DFT results

Task: estimate the r2SCAN result for Cs3KRb2Au3I3 [Cm, no. 8].
Answer: mean bond length between the I site and its 6 nearest neighbours 3.734 angstrom

Task: estimate the r2SCAN result for Rb4HIBr2 [P2/m, no. 10].
Answer: mean bond length between the I site and its 6 nearest neighbours 3.551 angstrom